Simulation summary

crystal & symmetry & system & method & remark & result \\
\hline
Si₂CGe & P3m1 & - & r2SCAN & - & density of states N(E) averaged over approximately EF ± 0.2 eV 0.180 states/eV per atom; Fermi-surface average of vF 4.721 10⁵ m/s \\
MnCoPdNi & Pmmm & (100)-plane biaxial strain: -1% & r2SCAN & - & density of states N(E) averaged over approximately EF ± 0.2 eV 0.514 states/eV per atom; Fermi-surface average of vF 4.779 10⁵ m/s; spin polarisation in the vicinity of the Fermi level -45.90 %; largest local magnetic moment (spin contribution) 3.773 μB \\
Pb₃SiS & P3m1 & at a pressure of 2 GPa & PBE & - & density of states N(E) averaged over approximately EF ± 0.2 eV 0.510 states/eV per atom \\
Fe₂Co₄InPb & R3̄m & - & LDA & doubtful & density of states N(E) averaged over approximately EF ± 0.2 eV 0.339 states/eV per atom; spin polarisation in the vicinity of the Fermi level 13.04 % \\
Ni₃IrGe₂Si₂ & I4mm & - & PBEsol & - & density of states N(E) averaged over approximately EF ± 0.2 eV 0.236 states/eV per atom \\
Ni₃Sb & P6₃/mmc & (0001)-plane biaxial strain: +1% & WC & - & density of states N(E) averaged over approximately EF ± 0.2 eV 0.816 states/eV per atom \\
Ti₂MoRu₃ & P4/mmm & - & PBEsol & - & density of states N(E) averaged over approximately EF ± 0.2 eV 0.635 states/eV per atom; ħω_p (directional average) 4.913 eV; bare in-plane plasma frequency ωp,ab 5.408 eV; Drude plasma frequency for light polarized along c 3.731 eV; mean ρ0 × λ over crystal directions 10.16 10⁻¹⁶ Ω m²; product of resistivity and electron mean free path in the ab plane 8.637 10⁻¹⁶ Ω m² \\
zeta′-Au₅Sn & - & -1% strain applied along the [112̄0] axis & PBE & - & density of states N(E) averaged over approximately EF ± 0.2 eV 0.284 states/eV per atom; strain energy Es 0.306 meV per atom; applied uniaxial stress (σ > 0 for tension) -0.533 GPa \\
Cu₂SbBi & P6̄m2 & - & PBE & - & density of states N(E) averaged over approximately EF ± 0.2 eV 0.422 states/eV per atom; Fermi-surface average of vF 8.009 10⁵ m/s \\
PtCo₃Sn₂Si₂ & Pm & - & WC & - & density of states N(E) averaged over approximately EF ± 0.2 eV 0.576 states/eV per atom \\
InAlSb₂ & Cm & +1% (100) biaxial strain, out-of-plane dimension fixed & PBEsol+SOC & - & density of states N(E) averaged over approximately EF ± 0.2 eV 0.453 states/eV per atom \\
WNbMo₂ & P2/m & - & WC & - & density of states N(E) averaged over approximately EF ± 0.2 eV 0.460 states/eV per atom; Fermi-surface average of vF 7.542 10⁵ m/s \\